* clean Si-Co-Si trilayer-terminated CoSi2(111), surface Si atom (bonded to 3 Co and 3 Si, and to O of the adsorbate; 0.1 Å below the adsorbate-free surface's top heavy atom) beside intact adsorbed H2O, surface coverage 0.91 nm⁻²: r2SCAN+rVV10 min. Si-Co bond distance 2.25 angstrom, longest Si–Co bond length 2.26 angstrom, length of the shortest silicon–silicon bond 2.55 angstrom, largest bonded Si–Si distance 2.58 angstrom, substrate–adsorbate bond distance d(Si–O) 1.99 angstrom